When wurtzite-structure Al0.75Sc0.25N with 6.25% anion-site occupancy by oxygen and 2.08% charge-compensating metal-site vacancies (film orientation (0001), 0% biaxial strain, Al35Sc12N45O3 simulation cell, one quasi-random structure) is calculated with r2SCAN+rVV10, the mean Z* of O normal to the c axis is -2.04 e and the mean Born effective charge of oxygen parallel to the c axis is -2.84 e.

We ran r2SCAN+rVV10 on wurtzite Zn0.67Mg0.33O with Y on 8.33% of the cation sites and compensating vacancies on 4.17% of the cation sites (stress-free, one quasi-random Zn26Mg16Y4O48 cell) and found that its mean Z* of O normal to the c axis is -2.00 e and its mean Born effective charge of oxygen parallel to the c axis is -2.07 e.

We ran r2SCAN+rVV10 on wurtzite ZnO alloyed with Li and Sc at 16.7% and 16.7% of the cation sites, respectively (cell and ions relaxed to zero stress, single Zn32Li8Sc8O48 SQS cell) and found that its mean Z* of O normal to the c axis is -2.08 e and its mean Born effective charge of oxygen parallel to the c axis is -2.16 e.

When wurtzite Zn0.67Mg0.33O with Sn on 2.08% of the cation sites and compensating vacancies on 2.08% of the cation sites (stress-free, one quasi-random Zn30Mg16SnO48 cell) is calculated with r2SCAN+rVV10, the mean Z* of O normal to the c axis is -1.96 e and the mean Born effective charge of oxygen parallel to the c axis is -2.04 e.